- reaction N2H4* → 2 NH2* on Ir(211) precovered with 1.6 (MeCp) per nm², 1.82 nm² of surface per periodic cell: r2SCAN+rVV10//rev-vdW-DF2 (remark: the same calculation in rev-vdW-DF2 missed its lab check on clean surfaces' barriers) activation barrier from the adsorbed reactant 0.26 eV, reverse activation barrier from the separately adsorbed products 2.90 eV
- surface reaction SiH<sub>3</sub>Br_ads → SiH<sub>2</sub>Br_ads + H_ads on C54-type TiSi<sub>2</sub>(131) terminated by both Si and Ti atoms (axis convention a < b < c): rev-vdW-DF2 (remark: this method missed its lab check; it probably has a faster way to split) activation barrier from the adsorbed reactant 0.02 eV, energy of the transition state relative to the gas-phase reactant -1.66 eV
- the reaction Sc(MeCp)3* → Sc(cyclo[C(CH2)CHCHCHCH])(MeCp)2* + H* on Al/Sc-terminated Al3Sc(111) precovered with 15.3 Al per nm², 2.03 nm² cell: RPBE//rev-vdW-DF2 (remark: the surface itself rearranges) activation barrier from the adsorbed reactant 1.19 eV, energy of the transition state relative to the gas-phase reactant 1.20 eV
- reaction RhCp(CO)2* → Rh(CO)2* + (Cp)* on Rh(211) precovered with 11.2 H per nm², 1.78 nm² of surface per periodic cell: optB88-vdW//rev-vdW-DF2 (remark: the same calculation in rev-vdW-DF2 missed its lab check on clean surfaces' barriers; an adsorbate's ring lies on the surface, and has nearly left its metal; only an estimate, as no saddle converged) activation barrier from the adsorbed reactant 0.61 eV
- H stripping from AlH(N(CH<sub>3</sub>)<sub>2</sub>)* to Al(N(CH<sub>3</sub>)<sub>2</sub>)* + H* on NiAl(100) terminated by Al: rev-vdW-DF2 (remark: this method missed its lab check) activation barrier from the adsorbed reactant 0.34 eV
- the reaction Ru(CH3)Cp(CO)2* → Ru(CH2)Cp(CO)2* + H* on Ru(0001) precovered with 1.9 (Cp) per nm², 1.59 nm² cell: r2SCAN+rVV10//rev-vdW-DF2 (remark: the same calculation in rev-vdW-DF2 missed its lab check on clean surfaces' barriers) activation barrier from the adsorbed reactant 0.55 eV, energy of the transition state relative to the gas-phase reactant -2.82 eV
- the reaction Ru(Me-amd)2(CO)2* → Ru(Me-amd)2(CO)* + CO* on Al-terminated RuAl(100) precovered with 1.9 Me-amd per nm², 1.61 nm² cell, Me-amd: N,N'-dimethylacetamidinate: rev-vdW-DF2 (remark: this method missed its lab check on clean surfaces' barriers; DFT didn't follow the whole path) activation barrier from the adsorbed reactant 0.83 eV, energy of the transition state less that on the clean surface, both relative to the gas 0.16 eV
- reaction Al(N(CH3)2)(dmap)* → Al(N(CH3)2)* + dmap* on Al/Cu-terminated θ-CuAl2(101), dmap: 1-dimethylamino-2-propoxide: r2SCAN+rVV10//rev-vdW-DF2 (remark: the same calculation in rev-vdW-DF2 missed its lab check; DFT didn't follow the whole path) activation barrier from the adsorbed reactant 1.66 eV
- cleavage of Si<sub>2</sub>Cl<sub>6</sub>* into SiCl<sub>2</sub>SiCl<sub>3</sub>* + Cl* on a NiSi<sub>2</sub>(111) slab terminated by Si and pre-covered by 5.2 CO per nm², 1.15 nm² of surface per periodic cell: RPBE//rev-vdW-DF2 (remark: the surface itself rearranges; the reactant is unbound in this method, so this means little) activation barrier from the adsorbed reactant 1.94 eV
- reaction Al(N(CH3)2)2(Cp)* → Al(N(CH3)2)(Cp)* + N(CH3)2* on Al/Cu-terminated η2-CuAl(001) (axes b < c < a): rev-vdW-DF2 (remark: this method missed its lab check; an adsorbate's ring lies on the surface, and has nearly left its metal) activation barrier from the adsorbed reactant 0.79 eV
- CH<sub>3</sub>N(CH)NH<sub>2</sub>* fragmentation step giving CH<sub>3</sub>NCH* + NH<sub>2</sub>* on an W(110) slab: r2SCAN+rVV10//rev-vdW-DF2 (remark: the same calculation in rev-vdW-DF2 missed its lab check) activation barrier from the adsorbed reactant 0.41 eV
- reaction MoO2(acac)2* → MoO2(CH3C(O)CHC(CH2)O)(acac)* + H* on Mo(321) precovered with 5.4 Al per nm², 1.67 nm² cell, acac: acetylacetonate: r2SCAN+rVV10//rev-vdW-DF2 (remark: the same calculation in rev-vdW-DF2 missed its lab check on clean surfaces' barriers) activation barrier from the adsorbed reactant 0.17 eV, energy of the transition state relative to the gas-phase reactant -6.64 eV